DFT results

[HSE06] Rh4Pt5, (110)-oriented film, film thickness ~12 Å, {100}-oriented with respect to the parent cubic axes, Ir in place of the outermost Pt: density of states within about 0.2 eV of the Fermi level = 1.017 states/eV per atom
[LDA] Zr3Fe2Cu in No. 123: density of states within about 0.2 eV of the Fermi level = 0.782 states/eV per atom
[PBEsol] Ta2NbC3(10-10) in No. 164, thickness t = 8.2 Å: density of states within about 0.2 eV of the Fermi level = 0.369 states/eV per atom
[HSE06] Ag4CuAl3(110) in No. 10, thickness t = 9.8 Å: density of states within about 0.2 eV of the Fermi level = 0.241 states/eV per atom